Compound, Symmetry, System, Theory, net magnetic moment μ [μ_B/atom]
CdInMn, "Pmmm, no. 47", keeping the MnInAl lattice, DFT-PBEsol, 0.00
CsCl-type CoSi, Pm-3m, +0.5% uniaxial strain along [001], DFT-PBEsol, 0.24